| Crystal | Space group | Case | Functional | E_strained − E_unstrained [meV atom⁻¹] | Mean in-plane stress (negative in compression) [GPa] |
|---|---|---|---|---|---|
| KTl2InBr4 | P2/m | biaxial ε_∥ = -1.6%, (100) plane | PET-OMat-S (machine-learned potential) | 1.053 | -0.284 |
| YClBr2 | C2/m | +2.25% biaxial strain in the (001) plane, other dimensions held | rVV10 | 3.653 | 0.814 |